First-principles data

With MACE-MPA-0+D3(BJ) (machine-learned potential), we obtain for HfTiS4 in P-3m1 a volume per atom of 20.3 Å³/atom.